{"compound": "low-density a-InGaZnO₄ model with ρ = 5.24 g·cm⁻³", "system": "Zn atom (bonded to 4 O; 2.96 Å from the defect) at interstitial H (charge -1; as H on metal; nearest metals Ga at 1.5 Å, Ga at 2.8 Å, Zn at 3.0 Å, Ga at 3.1 Å and Zn at 3.7 Å)", "method": "LAK on r²SCAN geometries", "remark": "such values missed their lab check; a learned potential made the glass; usually not the lowest form at this charge", "⁶⁷Zn NQCC (C_Q) [MHz]": 32.8}